CuAu-ordered GaAlAs₂, temperature: 300
functional: HSE06
largest principal value of the lattice thermal conductivity tensor at 300 K (HSE06, phonon BTE): 45.63 W/m-K
HSE06-BTE average κ_lat at 300 K with no isotope scattering: 44.30 W/m-K
4ph share of the total scattering rate of heat-carrying phonons at 300 K (HSE06 phonon BTE): 10.1 %
phonon mean free path at 50% cumulative lattice thermal conductivity at 300 K (BTE, HSE06): 265.8 nm
κ_lat (a axis, 300 K, HSE06 BTE): 45.63 W/m-K
lattice thermal conductivity along the b axis at 300 K from the Boltzmann transport equation with HSE06: 45.63 W/m-K
experiment: Al0.5Ga0.5As (alloy, F-43m): thermal conductivity 11 W/(m K) (alloy)

Y4Ni3ZrO14 in R-3m, temperature: 300
functional: HSE06
largest principal value of the lattice thermal conductivity tensor at 300 K (HSE06, phonon BTE): 3.24 W/m-K
HSE06-BTE average κ_lat at 300 K with no isotope scattering: 3.02 W/m-K
4ph share of the total scattering rate of heat-carrying phonons at 300 K (HSE06 phonon BTE): 17.8 %
phonon mean free path at 50% cumulative lattice thermal conductivity at 300 K (BTE, HSE06): 15.6 nm
κ_lat (a axis, 300 K, HSE06 BTE): 2.90 W/m-K
lattice thermal conductivity along the b axis at 300 K from the Boltzmann transport equation with HSE06: 2.90 W/m-K